Crystal, Symmetry, System, Theory, Remark, Surface formation energy [J/m^2]
(010) Sc6NiZn5 surface, "Cmmm, #65", 6.9 Å film, HSE06, doubtful: it includes the strain energy of another functional's geometry, 1.51
(110) MgScHfFe surface, "P4mm, #99", 4.3 Å film, HSE06, doubtful: it includes the strain energy of another functional's geometry, 1.46
(100) BaMnP surface, "P4/nmm, #129", 7.5 Å film, HSE06, doubtful: it includes the strain energy of another functional's geometry, 0.68
(100) Y2HfP3 surface, "I4/mmm, #139", 11.6 Å film, r²SCAN+SOC, doubtful: it includes the strain energy of another functional's geometry, 1.51
HfNi2Te3, C2/m, "(001) surface, 14.2 Å film", PET-OMat-S (machine-learned potential), -, 0.35
(11-20) YScCu2O4 surface, "P-3m1, #164", 6.7 Å film, LDA, doubtful: it includes the strain energy of another functional's geometry, 1.06
Y2IrGa3, P63/mmc, "(10-10) surface, 4.7 Å film", PBEsol, -, 1.29
(110) Ca2Bi3 surface, "C2/m, #12", 12.0 Å film, SCAN+rVV10, doubtful: it includes the strain energy of another functional's geometry, 0.57